Simulation summary

[r2SCAN] O_i near the a-HfO2/a-InGaZn4O7 interface, interface 2, depth 1.6 Å (a-HfO2), coordinated by 1 O at charge +2 and by 1 Hf, 1 In, 2 Zn at charge -2 (remark: one site in one model; the glass itself may hold the carrier; the defect moves or rebonds away from this site; its depth differs with its charge; the same calculation in HSE06 missed its lab check): transition level above valence band of amorphous InGaZn4O7 (-1/-2) = 0.64 eV
[r2SCAN] substitutional gallium (Ga_Al) near the interface in an amorphous Al2O3-on-InGaZn4O7 stack, both layers amorphous, a-Al2O3 side, 1.8 Å from interface 2, site with 5 O nearest neighbors (remark: one site in one model; one charge is only metastable; the glass itself may hold the carrier; involves a charge at which the stack's own anions bond to each other; not converged with the cell's size; the same calculation in HSE06 missed its lab check): transition level above valence band of amorphous InGaZn4O7 (+2/0) = -0.32 eV